DFT results

F13 Ge2 Sc2 Te1 [P2₁/c]; GW (G0W0 from HSE06); calculated band gap: 2.72 eV
CaZnS₂ (calcium zinc sulfide) [Cmc2₁]; r²SCAN; shear modulus: 32 GPa; Young's modulus: 81 GPa